Calculated properties

When Tl2SnS3 (C2/m) is calculated with r²SCAN+rVV10, the minimum optical vibrational frequency is 9 cm⁻¹, the frequency of the highest optical mode at the Γ point (LO–TO splitting included) is 380 cm⁻¹ and the frequency of Tl vibrating in phase with its periodic images is 46 cm⁻¹.

We ran r²SCAN+D4 on montroydite (HgO) (Pnma) and found that its minimum optical vibrational frequency is 36 cm⁻¹, its frequency of the highest optical mode at the Γ point (LO–TO splitting included) is 670 cm⁻¹, its summed width of the hyperbolic frequency windows is 262 cm⁻¹ and its lowest polar transverse optical phonon frequency ω_TO is 62 cm⁻¹.

We ran r²SCAN+rVV10 on PtCs2Te2 (Immm, #71) and found that its minimum optical vibrational frequency is 33 cm⁻¹ and its frequency of the highest optical mode at the Γ point (LO–TO splitting included) is 184 cm⁻¹.

We ran r²SCAN+rVV10 on lead(IV) sulfide (I4/mcm, #140) and found that its minimum optical vibrational frequency is 43 cm⁻¹ and its frequency of the highest optical mode at the Γ point (LO–TO splitting included) is 499 cm⁻¹.

When niobium oxide diiodide (C2, #5) is calculated with r²SCAN+rVV10, the minimum optical vibrational frequency is 55 cm⁻¹ and the frequency of the highest optical mode at the Γ point (LO–TO splitting included) is 742 cm⁻¹.

We ran r²SCAN+rVV10 on Be2MgBr6 (Pmm2, #25) and found that its minimum optical vibrational frequency is 28 cm⁻¹, its frequency of the highest optical mode at the Γ point (LO–TO splitting included) is 582 cm⁻¹ and its summed width of the hyperbolic frequency windows is 230 cm⁻¹.

When Bi2Se3 (Immm) is calculated with r²SCAN+rVV10, the minimum optical vibrational frequency is -28 cm⁻¹ and the frequency of the highest optical mode at the Γ point (LO–TO splitting included) is 179 cm⁻¹.

We ran r²SCAN+rVV10 on SrLiBr3 (Cmcm, #63) and found that its minimum optical vibrational frequency is 62 cm⁻¹, its frequency of the highest optical mode at the Γ point (LO–TO splitting included) is 345 cm⁻¹, its summed width of the hyperbolic frequency windows is 218 cm⁻¹ and its lowest polar transverse optical phonon frequency ω_TO is 64 cm⁻¹.

We ran r²SCAN+rVV10 on LiBO2 (P21/c) and found that its minimum optical vibrational frequency is 116 cm⁻¹, its frequency of the highest optical mode at the Γ point (LO–TO splitting included) is 1608 cm⁻¹, its summed width of the hyperbolic frequency windows is 755 cm⁻¹ and its lowest polar transverse optical phonon frequency ω_TO is 356 cm⁻¹.

When PdRuP4 (P21, #4) is calculated with r²SCAN+rVV10, the minimum optical vibrational frequency is 136 cm⁻¹ and the frequency of the highest optical mode at the Γ point (LO–TO splitting included) is 491 cm⁻¹.

When PdCaTe (F-43m, #216) is calculated with r²SCAN+rVV10, the minimum optical vibrational frequency is 101 cm⁻¹ and the frequency of the highest optical mode at the Γ point (LO–TO splitting included) is 216 cm⁻¹.

We ran r²SCAN+rVV10 on SnTl2Sb2Se6 (P-3, #147) and found that its minimum optical vibrational frequency is 30 cm⁻¹, its frequency of the highest optical mode at the Γ point (LO–TO splitting included) is 244 cm⁻¹ and its frequency of Tl vibrating in phase with its periodic images is 44 cm⁻¹.